1. C49 zirconium disilicide, +1% equibiaxial strain in (001): SevenNet-l3i5 (machine-learned potential) total energy per atom referenced to zero strain 2.070 meV per atom, average in-plane normal stress (+ tensile, − compressive) 1.939 GPa
2. HfZr3S8 (space group P-4m2): revPBE E$_{f}$ -1.25 eV atom⁻¹
3. lithium tetrafluoroaluminate (LiAlF$_{4}$) (space group No. 166): GGA-PBE atomic volume 9.9 A^3/atom
4. IMgNZn (space group No. 160): PET-OMat-S (machine-learned potential) lowest ω$_{opt}$(Γ) (< 0 if imaginary) 39.16 cm^-1
5. Ge$_{5}$Si (space group No. 44), +0.5% equibiaxial strain in (001): GFN1-xTB (tight binding) lowest ω$_{opt}$(Γ) (< 0 if imaginary) 65.55 cm^-1
6. ReSnTe$_{4}$ (space group No. 187): vdW-DF-cx near-Fermi-level density of states (DOS, window half-width ≈ 0.2 eV) 0.680 states/eV per atom
7. InSbSe3 (space group R3m), +0.75% biaxial strain in the (0001) plane: mBJ m$_{h}$* (harmonic average over directions) 0.635 m0
8. K2TaNbO6 (space group P4/mmm), at 8 GPa: DFT-LDA average high-frequency dielectric constant 5.862